[PET-OMat-S (machine-learned potential)] PtMn (#166) (remark: not the ground state): wavenumber of the lowest-lying optical phonon at the Brillouin zone centre (negative if imaginary) = 54.86 cm⁻¹
[LDA] Ga2AlAs3 (C2221): wavenumber of the lowest-lying optical phonon at the Brillouin zone centre (negative if imaginary) = 72.99 cm⁻¹
[PET-OMat-S (machine-learned potential)] MgHf2Au3 (#123), at 2.5 GPa: wavenumber of the lowest-lying optical phonon at the Brillouin zone centre (negative if imaginary) = 50.91 cm⁻¹
[PET-MAD-S 1.6 (machine-learned potential)] Pd7Li (Fm-3m): wavenumber of the lowest-lying optical phonon at the Brillouin zone centre (negative if imaginary) = 78.92 cm⁻¹
[r²SCAN] Ca2La4Pb2ON (#139): wavenumber of the lowest-lying optical phonon at the Brillouin zone centre (negative if imaginary) = 51.69 cm⁻¹
[EAM (force field)] Mo2PtNi (#25): wavenumber of the lowest-lying optical phonon at the Brillouin zone centre (negative if imaginary) = 58.85 cm⁻¹
[GGA-PBEsol] ordered Ga0.2Al0.8As0.6Sb0.4 (#160): wavenumber of the lowest-lying optical phonon at the Brillouin zone centre (negative if imaginary) = 37.19 cm⁻¹, κl,avg (300 K) = 25.30 W/(m K), basal-plane (⊥ c) lattice thermal conductivity at room temperature = 29.98 W/(m K), mean κ_lat of the monoisotopic crystal at room temperature = 25.64 W/(m K)
[GGA-PBEsol] TiMoCu6 (#123): wavenumber of the lowest-lying optical phonon at the Brillouin zone centre (negative if imaginary) = -78.63 cm⁻¹
[PET-OMat-S+D3(BJ) (machine-learned potential)] GeH3Cl (#36), at 3 GPa: wavenumber of the lowest-lying optical phonon at the Brillouin zone centre (negative if imaginary) = 54.20 cm⁻¹
[GGA-PBEsol] SrMnCoP2 (I-4m2), on the lattice of SrMnIrP2: wavenumber of the lowest-lying optical phonon at the Brillouin zone centre (negative if imaginary) = 103.7 cm⁻¹
[MACE-MPA-0 (machine-learned potential)] Cd4Bi2O (#139): wavenumber of the lowest-lying optical phonon at the Brillouin zone centre (negative if imaginary) = 30.16 cm⁻¹
[SevenNet-l3i5+D3(BJ) (machine-learned potential)] Sb2Se2Te (#160), -2.4% uniaxial strain along [1-100]: wavenumber of the lowest-lying optical phonon at the Brillouin zone centre (negative if imaginary) = 41.35 cm⁻¹
[AM05] AuSn (#191): wavenumber of the lowest-lying optical phonon at the Brillouin zone centre (negative if imaginary) = -41.55 cm⁻¹
[GGA-PBEsol] Li2MgI4 (#65), on the lattice of Li2CdI4: wavenumber of the lowest-lying optical phonon at the Brillouin zone centre (negative if imaginary) = 49.94 cm⁻¹, one-third of the trace of the high-frequency dielectric tensor = 4.241, zero-frequency electronic refractive index (directional average) = 2.059
[PET-OMat-S (machine-learned potential)] Mo2Ru4AgAl (#166), -2.4% uniaxial strain along [0001]: wavenumber of the lowest-lying optical phonon at the Brillouin zone centre (negative if imaginary) = 111.7 cm⁻¹
[GGA-PBEsol] ordered K0.5Rb1.5PdH2 (#38): wavenumber of the lowest-lying optical phonon at the Brillouin zone centre (negative if imaginary) = 35.61 cm⁻¹